{"compound": "Hf5S8Se2", "space_group": "P3m1", "system": "neutral Se vacancy (site 2 of 2), 45-atom cell, from the pure elements", "method": "MACE-MPA-0+D3(BJ) (machine-learned potential)", "formation enthalpy [eV]": 2.97}
{"compound": "intermetallic ZrNiCuAl", "space_group": "F4̄3m, No. 216", "system": "(110) facet, d_slab = 6.5 Å", "method": "DFT (r2SCAN)", "specific surface energy [J/m²]": 1.89}
{"compound": "ordered PbCdSn₂Te₃.₅S₀.₅", "space_group": "Cm, No. 8", "method": "hybrid DFT (HSE06)", "remark": "doubtful: it includes the strain energy of another functional's geometry", "enthalpy of formation [eV atom⁻¹]": -0.33}
{"compound": "intermetallic CoNi₂Cu₃Al₆", "space_group": "Cmmm, No. 65", "system": "Cd substitutional on Al (8-fold site), 8.33% Cd substitution", "method": "AM05", "remark": "doubtful: the smearing may have much effect on the result", "total magnetic moment per cell [μB]": 0.000, "maximum site-projected spin moment [μB]": 0.000}
{"compound": "In₅GaP₃As₃", "space_group": "Pm, No. 6", "system": "neutral Ga-on-P antisite defect (site 2 of 3), 24-atom host supercell, chemical potentials taken from the elemental phases", "method": "DFT (PBEsol)", "remark": "doubtful", "formation enthalpy [eV]": 1.77}
{"compound": "calcium gold tin nitride Ca₄AuSnN₂", "space_group": "Amm2, No. 38", "method": "DFT-LDA", "calculated VBM–CBM gap [eV]": 0.00}
{"compound": "ordered In₀.₂₅Al₀.₇₅As₀.₇₅Sb₀.₂₅", "space_group": "R3m, No. 160", "method": "DFT (PBEsol)", "remark": "without LO-TO splitting", "highest-frequency Γ mode without LO–TO splitting [cm^-1]": 370}
{"compound": "gallium nitride", "system": "Sc substitutional on Ga, 1 in every 18 substituted", "method": "DFT (r2SCAN)", "remark": "doubtful", "optical extinction coefficient at a wavelength of 193 nm": 1.309}
{"compound": "TiAu4", "space_group": "C2/m", "system": "Ge substituting for Au, 1 in 24", "method": "DFT (PBEsol)", "substitution energy E_sub [eV]": 1.15}
{"compound": "intermetallic AgInSn", "space_group": "P2/m, No. 10", "method": "DFT-LDA", "remark": "doubtful", "density of states within about 0.2 eV of the Fermi energy [states/eV per atom]": 0.425}
{"compound": "sodium yttrium cobalt oxide NaYCo₄O₈", "space_group": "F4̄3m, No. 216", "system": "neutral Y-on-Co antisite defect, 28-site supercell", "method": "DFT-LDA", "remark": "doubtful: a reported test of magnetic order or of stability may not show what is said of it", "calculated energy gap between occupied and unoccupied states [eV]": 0.141}
{"compound": "intermetallic Ti₂CrIr", "space_group": "Fm3̄m, No. 225", "system": "vanadium substitutional on Cr, 25% V substitution", "method": "DFT (r2SCAN)", "unit-cell parameter a [Å]": 6.155, "average distance from the impurity site to the 8 nearest atoms [Å]": 2.686, "ΔV_atom/V_atom [%]": 1.058}
{"compound": "intermetallic Zr₂Co₂Sn", "space_group": "P4/mbm, No. 127", "method": "SOGGA", "remark": "doubtful: it includes the strain energy of another functional's geometry", "enthalpy of formation [eV atom⁻¹]": -0.50}
{"compound": "CrVO4-type PVO₄", "space_group": "Cmcm, No. 63", "system": "Sn substitutional on P, 1 in every 6 substituted", "method": "r2SCAN+D3(BJ)", "remark": "not the ground state", "total magnetic moment per cell [μB]": 11, "maximum site-projected spin moment [μB]": 1.646}
{"compound": "Cd₃SeTe₂", "space_group": "Cm, No. 8", "system": "As substitutional on Te (site 3 of 4), 1 in every 12 substituted", "method": "r2SCAN+D3(BJ)-ATM", "substitution energy E_sub [eV]": 1.64}
{"compound": "intermetallic La₃Rh₂NiSn₃", "space_group": "P6̄2m, No. 189", "system": "(101̄0) facet, d_slab = 12.9 Å", "method": "DFT (PBEsol)", "density of states within about 0.2 eV of the Fermi energy [states/eV per atom]": 0.580}